First-principles data

| compound | symmetry | case | theory | remark | surface energy [J/m²] |
|---|---|---|---|---|---|
| Pd$_2$IrMg$_6$(0001) slab | P-3m1 | 8.5 Å film | SCAN+rVV10 | - | 1.19 |
| In$_2$AuPd(10-10) slab | P-3m1 | 10.9 Å film | r²SCAN | - | 0.78 |
| InPtSr(001) slab | P2$_1$3 | 3.5 Å film | GGA-PBEsol | - | 0.83 |
| La$_2$MgP$_2$(101) slab | P4/mbm | 10.6 Å film | OFR2 | doubtful: it includes the strain energy of another functional's geometry | 1.44 |